At the r²SCAN with HSE06 band edges level, Li$_\text{Mg}$ in ordered Mg$_{0.5}$Hg$_{0.5}$O in R$\bar{3}$m (remark: further charges may be stable) shows a number of unpaired electrons per defect of charge 0 of 1 and a number of unpaired electrons per defect of charge -1 of 0.00.
At the r²SCAN+rVV10 with HSE06 band edges level, Sb$_\text{Te}$ in InSiTe$_3$ in C2/m (Wyckoff position 8j (0.24, 0.17, 0.74)) shows a number of unpaired electrons per defect of charge +1 of 0.00, a number of unpaired electrons per defect of charge 0 of 1 and a number of unpaired electrons per defect of charge -1 of 0.00.
At the r²SCAN with HSE06 band edges level, Pb$_\text{Bi}$ in NdBi$_2$O$_4$I in P4/mmm shows a number of unpaired electrons per defect of charge +1 of 0.00, a number of unpaired electrons per defect of charge 0 of 1 and a number of unpaired electrons per defect of charge -1 of 0.00.
At the r²SCAN with HSE06 band edges level, O$_\text{As}$ in FeSi$_4$As$_4$ in P1 (site 1a: 0.76 0.66 0.57) shows a number of unpaired electrons per defect of charge +1 of 0.00, a number of unpaired electrons per defect of charge 0 of 1 and a number of unpaired electrons per defect of charge -1 of 0.00.
According to r²SCAN+rVV10 with HSE06 band edges, S$_\text{Br}$ in IrTe$_6$Br$_3$ in R$\bar{3}$c (remark: further charges may be stable) has a number of unpaired electrons per defect of charge 0 of 1 and a number of unpaired electrons per defect of charge -1 of 0.00.
According to r²SCAN with HSE06 band edges, Li$_\text{Sr}$ in strontium magnesium tetrafluoride (SrMgF$_4$) in Cmc2$_1$ (remark: further charges may be stable) has a number of unpaired electrons per defect of charge 0 of 1 and a number of unpaired electrons per defect of charge -1 of 0.00.
According to r²SCAN with HSE06 band edges, Fe$_\text{i}$ in zinc blende gallium monoarsenide has a number of unpaired electrons per defect of charge +1 of 3 and a number of unpaired electrons per defect of charge 0 of 2.
At the r²SCAN with HSE06 band edges level, Cl$_\text{O}$ in wurtzite beryllium monoxide shows a number of unpaired electrons per defect of charge +1 of 0.00, a number of unpaired electrons per defect of charge 0 of 1 and a number of unpaired electrons per defect of charge -1 of 0.00.
At the r²SCAN with HSE06 band edges level, V$_\text{O}$ in trigonal yttrium oxide fluoride (remark: further charges may be stable) shows a number of unpaired electrons per defect of charge +2 of 0.00, a number of unpaired electrons per defect of charge +1 of 1, a number of unpaired electrons per defect of charge 0 of 0.00, a number of unpaired electrons per defect of charge -1 of 1 and a number of unpaired electrons per defect of charge -2 of 0.00.
According to r²SCAN with HSE06 band edges, V$_\text{Mg}$ in dibarium magnesium disilicate (Ba$_2$MgSi$_2$O$_7$) in C2/c has a number of unpaired electrons per defect of charge +2 of 0.00, a number of unpaired electrons per defect of charge +1 of 1, a number of unpaired electrons per defect of charge 0 of 0.00, a number of unpaired electrons per defect of charge -1 of 1 and a number of unpaired electrons per defect of charge -2 of 0.00.
At the r²SCAN+rVV10 with HSE06 band edges level, H$_\text{i}$ in molybdic anhydride-II (remark: further charges may be stable) shows a number of unpaired electrons per defect of charge +1 of 0.00 and a number of unpaired electrons per defect of charge 0 of 1.
At the r²SCAN with HSE06 band edges level, Si$_\text{Al}$ in BaAlNbO$_5$ in C2/c (remark: further charges may be stable) shows a number of unpaired electrons per defect of charge +1 of 0.00 and a number of unpaired electrons per defect of charge 0 of 1.